KMnHf2F11 (P-1) | PBE+U | energy of formation -3.83 eV/atom
InS, sheet, on the lattice of InSe | r2SCAN+D4 | electron affinity 4.80 eV
perovskite SrCoO3 | rSCAN | density of states within about 0.2 eV of the Fermi level 0.606 states/eV per atom | spin polarisation near the Fermi level -70.15 % | largest spin moment on one atom 2.124 μB; vs experimental value: ordered moment = 2.1 μB (cubic perovskite, polycrystal, for Co, electrochemical synthesis)
CdZn2O3 (cadmium zinc oxide) (Imm2) | PBEsol (remark: without LO-TO splitting) | top optical phonon 528 cm-1
wurtzite GaP (P6_3mc) | LDA | shear modulus (Hill average) 55.78 GPa | Young's modulus (Hill average) 138.6 GPa | elastic constant C11 171.3 GPa | elastic constant C12 56.63 GPa | elastic constant C13 37.78 GPa; vs experimental value: GaP (F-43m): shear modulus = 56.5 GPa, Young's modulus = 140 GPa
TiSiC2 (P3m1), at 9 GPa | r2SCANh | calculated smallest direct gap 2.237 eV
ordered InP0.75As0.25 (P-4m2) | r2SCAN | lowest optical phonon at the zone centre (negative if imaginary) 53.15 cm⁻¹
RbAlPBr (Cc), +1.5% biaxial strain in the (100) plane, other dimensions held | PBEsol | mean distance to the nearest neighbour 2.663 Å | shortest distance from Rb to its first shell of neighbours 3.535 Å | longest distance from Rb to its first shell of neighbours 3.896 Å